First-principles data

[r²SCAN] Pt₂Hg₃ (R3̄c): net magnetization = 0.00 μB per atom
[r2SCAN+rVV10] Ga₂GeSiSe₂ (R3̄m): net magnetization = 0.00 μB per atom